Simulation summary

RPBE//rev-vdW-DF2 run on the reaction CCHCHCCHC* → CCHCHC* + CHC* on Ru(0001) finished: activation barrier from the adsorbed reactant = 1.13 eV
optB88-vdW//rev-vdW-DF2 run on H transfer from adsorbed SiH3Cl to the Si/Ti-terminated C54-TiSi2(131) surface (unit cell with a < b < c) to give SiH2Cl* and H* (remark: the same calculation in rev-vdW-DF2 missed its lab check; it probably has a faster way to split) finished: activation barrier from the adsorbed reactant = 0.03 eV, energy of the transition state relative to the gas-phase reactant = -1.48 eV
r2SCAN+rVV10//rev-vdW-DF2 run on ring opening of adsorbed cyclo[CCCHCHCH] to CHCHCHCC* on Mo(111) (remark: the same calculation in rev-vdW-DF2 missed its lab check) finished: activation barrier from the adsorbed reactant = 0.90 eV
rev-vdW-DF2 run on the reaction Ir(C2H5)Cl2* → Ir(C2H4)Cl2* + H* on Ir(111) (remark: this method missed its lab check; further bonds break past the saddle) finished: activation barrier from the adsorbed reactant = 0.04 eV
rev-vdW-DF2 run on SiClF2_ads → SiF2_ads + Cl_ads on silicon-terminated Mo5Si3(110) (remark: this method missed its lab check) finished: activation barrier from the adsorbed reactant = 0.31 eV
RPBE//rev-vdW-DF2 run on reaction Mo(C6H6)* → Mo* + C6H6* on Si-terminated hexagonal MoSi2(10-11) (remark: the saddle has no imaginary mode on a rigid slab; a much lower path may exist; DFT didn't follow the whole path) finished: activation barrier from the adsorbed reactant = 2.88 eV
rev-vdW-DF2 run on the reaction cyclo[C(CF3)CHC(CF3)OSiHO]* → SiHOC(CF3)(CHC(CF3)(O))* on Cu(111) (remark: this method missed its lab check) finished: activation barrier from the adsorbed reactant = 1.00 eV
r2SCAN+rVV10//rev-vdW-DF2 run on the reaction SiH2CH2CHCH2* → SiHCH2CHCH2* + H* on Ni-terminated δ-Ni2Si(100) (axes b < a < c) (remark: the same calculation in rev-vdW-DF2 missed its lab check; the top lies below the separated reactants or products) finished: activation barrier from the adsorbed reactant = 0.45 eV
rev-vdW-DF2 run on scission of surface-bound SiH3SiH2 into surface-bound SiH3 and SiH2 on the Co/Si termination of CoSi2(110) (remark: this method missed its lab check; a bond is so stretched that an adsorbate may be little more than its pieces; the barrier may be far too high, as the path may not begin at the reactant's lowest pose; an earlier saddle may be higher) finished: activation barrier from the adsorbed reactant = 0.52 eV
r2SCAN+rVV10//rev-vdW-DF2 run on CH4* → CH3* + H* on Rh(111) already carrying 4.0 × 10¹⁴ CHC/cm², 1.01 nm² cell (remark: the same calculation in rev-vdW-DF2 missed its lab check on clean surfaces' barriers; the surface itself rearranges; the layer rearranges into a lower form than its reference; the slab's lower magnetic state isn't used) finished: activation barrier from the adsorbed reactant = 0.72 eV, reverse activation barrier from the separately adsorbed products = 0.64 eV, energy of the transition state relative to the gas-phase reactant = 0.45 eV, energy of the transition state less that on the clean surface, both relative to the gas = 0.08 eV
RPBE//rev-vdW-DF2 run on reaction Mo(CH3NCH2)(N(CH3)2)3* → Mo(N(CH3)2)3* + CH3NCH2* on Si-terminated Mo3Si(110) finished: activation barrier from the adsorbed reactant = 0.06 eV
optB88-vdW//rev-vdW-DF2 run on the reaction Pt(acac)2* → Pt(acac)* + acac* on Si-terminated PtSi(011) (axes b < a < c), acac: acetylacetonate (remark: the same calculation in rev-vdW-DF2 missed its lab check; DFT didn't follow the whole path) finished: activation barrier from the adsorbed reactant = 0.30 eV, energy of the transition state relative to the gas-phase reactant = -2.01 eV
r2SCAN+rVV10//rev-vdW-DF2 run on CH3NCH2_ad → CH3NCH_ad + H_ad on Al-terminated γ-TiAl (110) (remark: the same calculation in rev-vdW-DF2 missed its lab check; the slab's lower magnetic state isn't used) finished: activation barrier from the adsorbed reactant = 0.41 eV, energy of the transition state relative to the gas-phase reactant = -1.24 eV
RPBE//rev-vdW-DF2 run on decomposition of adsorbed Mo(HBr)N to adsorbed MoN and HBr over the Mo/N-terminated (001) surface of β-Mo2N finished: activation barrier from the adsorbed reactant = 0.37 eV
optB88-vdW//rev-vdW-DF2 run on scission of surface-bound Ir(CH2CHCH)(CO)3 into surface-bound Ir(CO)3 and CH2CHCH on the Al/Ir termination of IrAl(110) (remark: the same calculation in rev-vdW-DF2 missed its lab check) finished: activation barrier from the adsorbed reactant = 0.32 eV
RPBE//rev-vdW-DF2 run on SiBr2Cl2_ads → SiBr2Cl_ads + Cl_ads on silicon-terminated TaSi2(10-12) (remark: the reactant is unbound in this method, so this means little) finished: activation barrier from the adsorbed reactant = 0.95 eV